Compound  Symmetry  System  Theory  Remark  Be 1s BE shift due to initial-state effects, relative to the Be-on-Ga defect at q = -1 [eV]  Be 1s XPS shift due to final-state effects (referenced to beryllium substituting for gallium in the -1 charge state) [eV]
wurtzite GaN  No. 186  beryllium–lithium complex (Be_Ga–Liᵢ), charge 0, atom: Be with 4 N at 1.70 to 1.97 Å and 1 Li at 2.10 Å, part of the defect  r2SCAN ΔSCF  such values missed their lab check, which had only other elements; functionals differ on Be's initial-state shifts  0.70  -0.01